crystal	space group	method	result
TiNb3C4	Cmmm	r2SCAN	interband ε2 (3 eV) 11; interband ε2 (5 eV) 12
Zn2PdMg3	Cmmm	r2SCAN	interband ε2 (0.5 eV) 82; interband ε2 (0.75 eV) 54; interband ε2 (1 eV) 44; interband ε2 (1.25 eV) 43; interband ε2 (1.5 eV) 32; interband ε2 (2 eV) 15
BaPd2In	Pmmn	r2SCAN	interband ε2 (0.5 eV) 51; interband ε2 (0.75 eV) 40; interband ε2 (1 eV) 18; interband ε2 (1.25 eV) 14; interband ε2 (1.5 eV) 18; interband ε2 (2 eV) 9.5
Ni2BaN4	Cmmm	r2SCAN	interband ε2 (0.5 eV) 3.5; interband ε2 (0.75 eV) 3.8; interband ε2 (1 eV) 6.3; interband ε2 (1.25 eV) 11; interband ε2 (1.5 eV) 9.3; interband ε2 (2 eV) 9.3
IrNbTi3	P-1	r2SCAN	interband ε2 (0.5 eV) 105; interband ε2 (0.75 eV) 63; interband ε2 (1 eV) 45; interband ε2 (1.25 eV) 37; interband ε2 (1.5 eV) 35; interband ε2 (2 eV) 27
Bi2PdRhSr	P21/m	r2SCAN+rVV10	interband ε2 (3 eV) 7.3; interband ε2 (5 eV) 7.7
IrPd2Zn5	I4/mmm	r2SCAN	interband ε2 (3 eV) 8.5; interband ε2 (5 eV) 8.0
Pd2Pt4In2B	I4/mmm	r2SCAN	interband ε2 (0.5 eV) 19; interband ε2 (0.75 eV) 23; interband ε2 (1 eV) 35; interband ε2 (1.25 eV) 39; interband ε2 (1.5 eV) 38; interband ε2 (2 eV) 25
BaMn2Ga9	P6/mmm	r2SCAN	interband ε2 (3 eV) 19; interband ε2 (5 eV) 8.6
Sn2Zn2ScY	P63/mmc	r2SCAN	interband ε2 (3 eV) 14; interband ε2 (5 eV) 9.7
Ga2Pd2ZrMg	P-3m1	r2SCAN	interband ε2 (0.5 eV) 54; interband ε2 (0.75 eV) 22; interband ε2 (1 eV) 15; interband ε2 (1.25 eV) 10; interband ε2 (1.5 eV) 12; interband ε2 (2 eV) 13
Ti3TaC2N2	R-3m	r2SCAN	interband ε2 (0.5 eV) 23; interband ε2 (0.75 eV) 15; interband ε2 (1 eV) 11; interband ε2 (1.25 eV) 5.9; interband ε2 (1.5 eV) 4.0; interband ε2 (2 eV) 5.0